| Formula | Symmetry | Case | Theory | Remark | Result |
|---|---|---|---|---|---|
| CaTiO3 | R-3 | (10-11) surface, 13.1 Å film | HSE06 | - | surface formation energy 0.98 J m-2 |
| Al$_{2}$CuPt$_{3}$ | P4/mmm, No. 123 | - | r²SCAN | - | electronic density of states near the Fermi level (within about 0.4 eV) 0.295 states/eV per atom |
| Ni6InSn | P4/mmm | Co substituting for Ni (next to 2 In, 8 Ni and 2 Sn), 1 in 24 | GGA-PBEsol | - | substitution energy 0.50 eV |
| Al$_{6}$AgSr | P4/mmm, No. 123 | zinc-for-silver substitution, 1/4 substitution | HSE03+SOC | - | electronic density of states near the Fermi level (within about 0.4 eV) 0.243 states/eV per atom |
| Sc4CoRu3C8 | I-42m | - | HSE06 | - | volume per atom 11.1 Å^3/atom |
| (0 1 0) TcBa$_{3}$O$_{6}$ surface | C2/m, No. 12 | 12.0-Å-thick slab | r²SCAN | - | calculated band gap 0.00 eV |
| CoPbO6At | P312 | - | r²SCAN | - | unit cell dimension a 5.175 Å; c lattice constant 5.418 Å |
| Al$_{3}$In$_{2}$P$_{4}$Sb | Cm, No. 8 | neutral hydrogen in an interstitial position, 30-atom host supercell, chemical potentials taken from the elemental phases | PET-OMat-S (machine-learned potential) | - | E$_{form}$ 1.10 eV |
| Ir$_{2}$Ca$_{2}$GeSi | P4mm, No. 99 | neutral missing germanium atom, 24-atom supercell | HSE06 | - | electronic density of states near the Fermi level (within about 0.4 eV) 0.388 states/eV per atom |
| InNb$_{4}$C$_{2}$P | P-6m2, No. 187 | sulfur-for-phosphorus substitution, 1/4 substitution | HSE06 | - | substitution energy -0.05 eV |
| (1 0 0) BiSnAu$_{2}$ surface | Pmmn, No. 59 | 11.0-Å-thick slab | HISS+SOC | - | E$_{vac}$ − E$_{F}$ 4.45 eV |
| Y6Co2Zn | Immm | Mn substituting for Co (9-fold site), 1 in 8 | r²SCAN | doubtful: the cells may be in different spin or electronic states, so their differences needn't come from the stated change | substitution energy -0.12 eV |